First-principles data

Q: What does r2SCAN+rVV10 on r2SCAN geometries give for cleavage through a sheet of Ag on Cu sites in the (111) plane of Cu in Fm-3m (6.03 Ag per nm² or 1 per 3 primitive cells of the plane, neutral cell, cut between atomic planes 2.06 Å apart) (remark: not checked against measurements)?
A: The change in unrelaxed cleavage energy per Ag atom with respect to the pristine crystal is -0.42 eV, the maximum traction under rigid separation (estimated at the r2SCAN peak-traction opening) is 20.9 GPa and the relative change in maximum cleavage stress with respect to the pristine crystal, estimated at the separation where the r²SCAN traction peaks is -13.0 %.